{"formula": "NiZnInBi", "sg": "P3m1", "case": "+1.5% biaxial strain in the (0001) plane", "xc": "LDA", "remark": "doubtful", "E_strain [meV atom⁻¹]": 4.029}
{"formula": "ZnAl", "sg": "Pm-3m", "case": "in the ZnRh lattice", "xc": "PET-OMat-S (machine-learned potential)", "single-crystal elastic constant C11 [GPa]": 108.3, "single-crystal elastic constant C12 [GPa]": 140.7, "single-crystal elastic constant C44 [GPa]": 41.07}